Calculated properties

diamond cubic Si, Re_{Si}, μ_tot(q = 0) = 1 μB, μ_tot(q = -1) = 0 μB
functional: DFT (r2SCAN)
remark: such barriers missed their lab check, and real ones can be far lower
ΔE_b for electron capture, q = 0 (classical, from potential energy curves along the configuration coordinate): 1.40 eV
E_b (Marcus), electron capture, q = 0: 1.50 eV
non-radiative hole-capture barrier by Marcus theory, starting from charge state -1: 0.15 eV

beta-Si3N4, Ti_{i}, μ_tot(q = +2) = 2 μB, μ_tot(q = +1) = 3 μB
functional: hybrid DFT (HSE06)
remark: such barriers missed their lab check, and real ones can be far lower
classical barrier for hole capture at charge state +1 (configuration-coordinate diagram): 2.42 eV

monoclinic HfO2, Si_{Hf}, μ_tot(q = +1) = 1 μB, μ_tot(q = 0) = 0 μB
functional: hybrid DFT (HSE06)
remark: the host also self-traps holes; from an extrapolated curve; such barriers missed their lab check, and real ones can be far lower
classical barrier for hole capture at charge state 0 (configuration-coordinate diagram): 0.06 eV
non-radiative hole-capture barrier by Marcus theory, starting from charge state 0: 0.09 eV

HfZrO4 [Pc], Mg on Hf's site, net spin 0 μB at charge 0 and 1 μB at charge -1
functional: HISS
remark: the same atoms are lower as another defect; one charge is never the lowest (negative U); one vibration describes it poorly; from an extrapolated curve; such barriers missed their lab check, and real ones can be far lower
ΔE_b for electron capture, q = 0 (classical, from potential energy curves along the configuration coordinate): 0.04 eV
E_b (Marcus), electron capture, q = 0: 0.00 eV

cubic diamond (C), F_{C}, μ_tot(q = -1) = 2 μB, μ_tot(q = -2) = 1 μB
functional: hybrid DFT (HSE06)
remark: from an extrapolated curve; such barriers missed their lab check, and real ones can be far lower
ΔE_b for electron capture, q = -1 (classical, from potential energy curves along the configuration coordinate): 0.00 eV

diamond-cubic Ge [No. 227], Fe_{Ge}, μ_tot(q = -1) = 5 μB, μ_tot(q = -2) = 4 μB
functional: HISS
remark: such barriers missed their lab check, and real ones can be far lower
classical barrier for hole capture at charge state -2 (configuration-coordinate diagram): 1.29 eV
non-radiative hole-capture barrier by Marcus theory, starting from charge state -2: 1.32 eV

zinc-blende GaAs, Ni_{Ga}, μ_tot(q = -1) = 2 μB, μ_tot(q = -2) = 1 μB
functional: hybrid DFT (HSE06)
remark: from an extrapolated curve; such barriers missed their lab check, and real ones can be far lower
classical barrier for hole capture at charge state -2 (configuration-coordinate diagram): 2.09 eV

alpha-quartz SiO2, Al_{Si}, μ_tot(q = +1) = 2 μB, μ_tot(q = 0) = 1 μB
functional: DFT (r2SCAN)
remark: one charge would lose its carrier to a band; depends on the cell's size; such barriers missed their lab check, and real ones can be far lower
classical barrier for hole capture at charge state 0 (configuration-coordinate diagram): 0.22 eV

4H-SiC, nearest-neighbor H_{i}–N_{i} pair, μ_tot(q = +1) = 1 μB, μ_tot(q = 0) = 0 μB
functional: DFT (r2SCAN)
remark: such barriers missed their lab check, and real ones can be far lower
ΔE_b for electron capture, q = +1 (classical, from potential energy curves along the configuration coordinate): 2.00 eV
E_b (Marcus), electron capture, q = +1: 1.99 eV
classical barrier for hole capture at charge state 0 (configuration-coordinate diagram): 0.01 eV
non-radiative hole-capture barrier by Marcus theory, starting from charge state 0: 0.01 eV

α-Al2O3 [No. 167], Ir_{Al}, μ_tot(q = -3) = 1 μB, μ_tot(q = -4) = 0 μB
functional: DD-r2SCAN
remark: one charge is never the lowest (negative U); an unsure charge correction; one vibration describes it poorly; such barriers missed their lab check, and real ones can be far lower
ΔE_b for electron capture, q = -3 (classical, from potential energy curves along the configuration coordinate): 0.17 eV
E_b (Marcus), electron capture, q = -3: 0.03 eV

α-GaN, Pd_{Ga}, μ_tot(q = +1) = 2 μB, μ_tot(q = 0) = 3 μB
functional: HISS
remark: such barriers missed their lab check, and real ones can be far lower
classical barrier for hole capture at charge state 0 (configuration-coordinate diagram): 0.01 eV
non-radiative hole-capture barrier by Marcus theory, starting from charge state 0: 0.01 eV

Ga1 In1 O4 Zn1 [No. 10], S_{O}, cations ordered, O site, first shell of 1 Ga + 3 In with mean distance 2.15 Å, m_tot = 1 μB at q = +1 and 0 μB at q = 0, metastable (not lowest-energy) state at q = +1
functional: hybrid DFT (HSE06)
remark: one charge is never the lowest (negative U); such barriers missed their lab check, and real ones can be far lower
ΔE_b for electron capture, q = +1 (classical, from potential energy curves along the configuration coordinate): 0.38 eV

cubic In2O3, Ga_{In}, indium site having 6 oxygen neighbours, mean distance 2.18 Å, excess of spin-up over spin-down worth 1 μB at charge +1 and 0 μB at charge 0
functional: hybrid DFT (HSE06)
remark: such barriers missed their lab check, and real ones can be far lower
ΔE_b for electron capture, q = +1 (classical, from potential energy curves along the configuration coordinate): 0.23 eV

beta-Ga2O3 [No. 12], C_{i}, net magnetization 1 μB (q = +1), 0 μB (q = 0), metastable geometry for q = +1
functional: DD-r2SCAN
remark: one charge is never the lowest (negative U); such barriers missed their lab check, and real ones can be far lower
ΔE_b for electron capture, q = +1 (classical, from potential energy curves along the configuration coordinate): 0.05 eV
E_b (Marcus), electron capture, q = +1: 0.07 eV

wurtzite ZnO [No. 186], N_{O}, μ_tot(q = +1) = 2 μB, μ_tot(q = 0) = 1 μB
functional: DFT (r2SCAN)
remark: one charge is never the lowest (negative U); one charge would lose its carrier to a band; from an extrapolated curve; such barriers missed their lab check, and real ones can be far lower
ΔE_b for electron capture, q = +1 (classical, from potential energy curves along the configuration coordinate): 0.97 eV
E_b (Marcus), electron capture, q = +1: 1.07 eV
non-radiative hole-capture barrier by Marcus theory, starting from charge state 0: 0.13 eV

CuAu-I ordered In0.5Ga0.5As [No. 115], Pt_{Ga}, μ_tot(q = 0) = 1 μB, μ_tot(q = -1) = 0 μB
functional: hybrid DFT (HSE06)
remark: from an extrapolated curve; such barriers missed their lab check, and real ones can be far lower
classical barrier for hole capture at charge state -1 (configuration-coordinate diagram): 0.19 eV

monoclinic ZrO2 [P21/c], Os on Zr's site, net spin 1 μB at charge -1 and 0 μB at charge -2
functional: DD-r2SCAN
remark: the carrier changes its orbital on the way; such barriers missed their lab check, and real ones can be far lower
ΔE_b for electron capture, q = -1 (classical, from potential energy curves along the configuration coordinate): 0.01 eV
E_b (Marcus), electron capture, q = -1: 0.00 eV

w-AlN, H_{i}, net magnetization 0 μB (q = +1), 1 μB (q = 0), metastable geometry for q = +1
functional: hybrid DFT (HSE06)
remark: one charge is never the lowest (negative U); the carrier changes its orbital on the way; one vibration describes it poorly; such barriers missed their lab check, and real ones can be far lower
classical barrier for hole capture at charge state 0 (configuration-coordinate diagram): 0.10 eV

zinc-blende SiGe [F-43m], C on Si's site next to a vacancy of Si, an ordered alloy, net spin 1 μB at charge +1 and 0 μB at charge 0
functional: DFT (r2SCAN)
remark: the same atoms are lower as another defect; the spin is unsure; may be a broken-symmetry spin state; one charge would lose its carrier to a band; the carrier changes its orbital on the way; from an extrapolated curve; such barriers missed their lab check, and real ones can be far lower
classical barrier for hole capture at charge state 0 (configuration-coordinate diagram): 0.05 eV